Computed values

Rb₆Mn₂CrCl₁₂ [I4/mmm] by r2SCAN+U+rVV10 -> formation energy -1.98 eV per atom
CrNi2Pt [P4/mmm] by r²SCAN -> interband ε2 (0.5 eV) 72, interband ε2 (0.75 eV) 41, interband ε2 (1 eV) 32, interband ε2 (1.25 eV) 31, interband ε2 (1.5 eV) 31, interband ε2 (2 eV) 43
Pd₁₂CuB₄ [Im3̄] by r²SCAN -> nearest neighbours (Pd–B) 2.08 Å, nearest neighbours (Pd–Cu) 2.79 Å
CsDy₂CuS₄ [Cmcm] by r²SCAN (remark: 4f levels left out) -> computed band gap 1.25 eV